Simulation summary

[optPBE-vdW] C10Br8N2 in P21/c, at 3 GPa: electron effective mass m* = 1.73 m_e
[HSE06+D3] CH4 in I-43m: electron effective mass m* = 0.65 m_e
[MGGAC] SrVAsO6 in P312: electron effective mass m* = 1.19 m_e
[optPBE-vdW] Na2ScAsSe2S2 in P2/m: electron effective mass m* = 0.28 m_e
[rev-vdW-DF2] ZnAl2Se4 in R-3m, +1% (0001) biaxial strain: electron effective mass m* = 0.14 m_e
[r2SCAN] ZnSiO3 in R3c: electron effective mass m* = 0.34 m_e
[rVV10] XeCl4 in I4/m, pressure: 4 GPa: electron effective mass m* = 0.48 m_e
[r2SCAN] K3In2Br5 in I4/mmm, -2.4% (100) biaxial strain: electron effective mass m* = 0.36 m_e
[PBEsol] Cs4Sn2Cl4IBr3 in Amm2: electron effective mass m* = 0.24 m_e
[vdW-DF2] Li2MoS4 in I-42m: electron effective mass m* = 0.83 m_e
[N12] Rb2CaMgSb2 in Ima2: electron effective mass m* = 0.15 m_e
[r2SCAN] LiCoSi2O6 in R3: electron effective mass m* = 3.31 m_e
[GFN1-xTB (tight binding)] 51R-SiC in R3m, +3.6% axial strain along [0001] at fixed cross-section: electron effective mass m* = 0.60 m_e [measured: unstrained SiC (alpha, wurtzite, P63mc): electron mass 0.6 m_e (300 K)]
[LDA] CdPb2ZnO4 in Imm2, pressure: 7.5 GPa: electron effective mass m* = 0.51 m_e
[r2SCAN] C4H5N2O3P in P21/c, pressure: 2 GPa: electron effective mass m* = 2.20 m_e
[r2SCAN] Zn2Sc3AlO8 in R-3m: electron effective mass m* = 0.40 m_e
[HSEsol] BiTlF6 in R-3: electron effective mass m* = 0.65 m_e
[PBEsol] CdZnSnO4 in Pmma, uniaxially strained by -2% along [001]: electron effective mass m* = 0.16 m_e
[LAK] SrSnZr2O6 in R3, pressure: 4 GPa: electron effective mass m* = 0.85 m_e
[LDA] C4H7N3Se2 in P21/c (remark: doubtful: the cells may differ in a second way, such as a distortion that only some of them made, so their differences needn't come from the stated change): electron effective mass m* = 0.58 m_e
[r2SCAN] Ba2MgSeO6 in Fm-3m: electron effective mass m* = 0.33 m_e
[MS2] KOsAlH6 in P312: electron effective mass m* = 0.87 m_e
[PBEsol] Mg3Al3Si2TaO14 in P321 (remark: doubtful): electron effective mass m* = 2.87 m_e
[HSE06] AuBGeS4 in I-4 (remark: doubtful): electron effective mass m* = 0.30 m_e